First-principles data

We ran GGA-PBEsol on SrCuAuSn2 [P1, No. 1] and found that its computed bandgap is 0.0 eV.
When the (010) surface plane of W2CoNi [C2/m, No. 12] (6.9 Å thick film) is calculated with HSE, the computed bandgap is 0.0 eV.
When SrPtAl6 [P4/mmm] is calculated with HSE, the computed bandgap is 0.0 eV.
When the (11-20) surface of SrMg5P4 [P-3m1] (4.2 Å film) is calculated with HISS, the computed bandgap is 2.3 eV.
When the (001) surface plane of TiTaGe [I4/mmm, No. 139] (14.1 Å thick film) is calculated with HSE, the computed bandgap is 0.0 eV.
When UCoAs2 [P4/nmm] is calculated with DFT-LDA, the computed bandgap is 0.0 eV.
We ran GGA-PBEsol on the (100) surface plane of CaYIr2Ga [Imm2, No. 44] (10.1 Å thick film) and found that its computed bandgap is 0.0 eV.
When the (110) surface of Bi2OSF2 [Pmc21] (6.9 Å film) is calculated with HISS+SOC, the computed bandgap is 3.1 eV.